mBEEF run on MoGeSi in C2/c, same cell size and shape as TiGeSi finished: average DOS within approximately ±0.2 eV of the Fermi level = 0.158 states/eV per atom